DFT results

According to PET-OMat-S (machine-learned potential), the (11-20) surface of Li6NCl3 (P-3m1) (3.6 Å film) has an E_surf of 0.28 J/m^2. At the DFT-PBEsol level, a V_{In}^0 center (next to 1 As, 2 In and 3 Sb) in triclinic In3AsSb2 (P1) (36-atom cell, from the pure elements) (remark: doubtful) shows an E_f of 0.37 eV. According to DFT-HSE06, a Se_{O} center in α-PbO2-type germanium(IV) oxide (1 in 16) (remark: doubtful: it includes the strain energy of another functional's geometry) has a ΔE_sub of 6.95 eV. At the mTASK level, triclinic Mo2O2ICl7 (P1) (remark: doubtful) shows a mh* (harmonic average over directions) of 3.632 mₑ. According to DFT-PBEsol, trigonal TlHgInBr6 (P312) has an electron band mass of 0.51 mₑ. At the WC level, As substituting for Ga in chalcopyrite CuGaTe2 (I-42d) (10% As) shows a calculated maximum gap around the Fermi energy of 0.477 eV and a calculated ε(lowest unoccupied) − ε(highest occupied) of 0.477 eV. When undoped CuGaTe2 (chalcopyrite, I-42d) is measured, the band gap is 1.24 eV (direct). At the DFT-r2SCAN level, orthorhombic Pb4SeTe2S (Cmmm) shows an avg. distance from S to its 6 NNs of 3.121 Å. At the PET-OMAD-S (machine-learned potential) level, orthorhombic Pt10ZnHgAl4 (Immm) shows a transverse acoustic velocity vT in polycrystalline form of 2.170 km s⁻¹ and a Debye temperature from elastic constants of 295.7 K. According to DFT-PBEsol, the (001) facet of monoclinic CaMg2Cu2 (C2/m) (10.0 Å film) has a workfunction of 3.32 eV. According to BEEF-vdW, a Se_{O} center in antiperovskite Ba3SnO (1 in 8) has a ΔE_sub of 2.99 eV. At the AM05 level, a F_{i}^0 center in trigonal RbAgSiF6 (P312) (27-atom cell) shows a calculated maximum gap around the Fermi energy of 3.732 eV and a calculated ε(lowest unoccupied) − ε(highest occupied) of 0.123 eV. At the DFT-r2SCAN level, an Al_{S} center in rhombohedral gallium monosulfide (GaS) (R-3m) (1 in 26) (remark: doubtful: it includes the strain energy of another functional's geometry) shows a ΔE_sub of 4.41 eV. According to EAM (force field), monoclinic PdCu2Au2 (C2/m) has a transverse acoustic velocity vT in polycrystalline form of 1.570 km s⁻¹ and a Debye temperature from elastic constants of 216.3 K. At the SOGGA level, a W_{Ta} center in orthorhombic Bi3TaO7 (C222_1) (1 in 4) (remark: doubtful: it includes the strain energy of another functional's geometry) shows a ΔE_sub of 3.45 eV. At the DFT-r2SCAN level, the (10-10) facet of hexagonal Mg2RhAl3 (P6_3/mmc) (13.6 Å film) shows a workfunction of 3.83 eV. According to PBEsol+SOC, the (10-10) facet of rhombohedral Ba2PrSbO6 (R-3) (3.5 Å film) has a net magnetization of 0.19 μB/atom. At the DFT-PBEsol level, a film, in (010) orientation, of Fe2Zr3Si4 (about 8 Å thick (on the ordered crystal's own axes), with Co for the outermost Fe) shows a mean density of states in a window of roughly ±0.2 eV centred on EF of 0.761 states/eV per atom, a spin polarization P close to the Fermi level of -7.02 % and a max. atomic spin moment ms of 0.454 Bohr magnetons. At the DFT-r2SCAN level, a V_{Se}^0 center (next to 3 Ge) in triclinic Ge2SbSe3 (P-1) (36-atom cell) shows a mean density of states in a window of roughly ±0.4 eV centred on EF of 0.193 states/eV per atom. According to DFT-PBEsol, the (100) surface of K2CdSiTe4 (I-42m) (12.7 Å film) has a conduction band minimum below the vacuum level of 4.00 eV. At the PET-MAD-S 1.6 (machine-learned potential) level, monoclinic Al2PN (Cm) shows a bulk elastic modulus of 135 GPa. According to PBEsol+DMFT, VCuAl (P4/nmm) has a maximum long-time d-shell magnetic moment in the paramagnetic phase of 0.240 Bohr magnetons, a largest instantaneous d-electron local moment of 1.893 Bohr magnetons and a quasi-particle mass in units of the bare band mass of 1.224. At the HLE16 level, a S_{O} center (site 3 of 6) in alpha-CuI2O6 (1 in 24) (remark: doubtful: the run may have ended in a false, metastable or unconverged electronic or spin state) shows a total spin moment ms of the cell of 0.001 Bohr magnetons and a max. atomic spin moment ms of 0.004 Bohr magnetons. According to DFT-r2SCAN, trigonal Li2Nb2Se3S (P3m1) has a mh* (harmonic average over directions) of 0.622 mₑ. At the DFT-r2SCAN level, an Au_{Pd}^0 center (site 3 of 3) in monoclinic Pd2Au3Cu (C2/m) (36-atom cell) shows a mean density of states in a window of roughly ±0.4 eV centred on EF of 0.377 states/eV per atom.